| formula | symmetry | system | functional | remark | result |
|---|---|---|---|---|---|
| rutile SnO2 | P4_2/mnm | interstitial Sb (Sb_i) diffusion, path: the lowest for long-range travel along one line, charge +3 | r²SCAN | a rival form or path lies close; not checked against measurements | activation energy for migration under hydrostatic strain, volume change -1.5% 1.454 eV; activation energy for migration under hydrostatic strain, volume change +1.5% 1.541 eV; diffusion barrier at -2% equibiaxial strain in the (001) plane 1.173 eV; diffusion barrier at +2% equibiaxial strain in the (001) plane 1.824 eV; diffusion barrier for the most favourable orientation under uniaxial [100] loading, strain -1% 1.533 eV; diffusion barrier for the most favourable orientation under uniaxial [100] loading, strain +1% 1.598 eV |
| CaF2 | Fm-3m | vacancy-assisted diffusion of substitutional Mg on Ca sites, path: the lowest for long-range travel, charge -2 | r²SCAN | not checked against measurements | activation energy for migration under hydrostatic strain, volume change -1.5% 1.814 eV; activation energy for migration under hydrostatic strain, volume change +1.5% 1.613 eV; E_m at -2% biaxial (001) in-plane strain, most favourable orientation 1.706 eV; E_m at +2% biaxial (001) in-plane strain, most favourable orientation 1.428 eV; diffusion barrier for the most favourable orientation under uniaxial [110] loading, strain -1% 1.639 eV; diffusion barrier for the most favourable orientation under uniaxial [110] loading, strain +1% 1.658 eV |